First-principles data

Co3PdSi4 (R3), at 4 GPa / GFN1-xTB (tight binding) / volume 12.0 Å³ per atom
AlB7N8 (Cmm2), -2% uniaxial strain along [001] / PBE+D3(BJ) / hole mass (harmonic mean over directions) 2.671 m_e / energy relative to the unstrained cell 8.324 meV/atom / uniaxial stress, positive in tension -14.01 GPa
monoclinic YSc2GaN4 (C2/m), -2.4% axial strain in the [001] direction / DFT-r2SCAN / hole mass (harmonic mean over directions) 0.326 m_e
cubic YPb3 (Pm-3m) / DFT-PBEsol / energy of formation -0.37 eV per atom [observed: formation enthalpy -112.1 kJ/mol (direct isoperibol calorimetry)]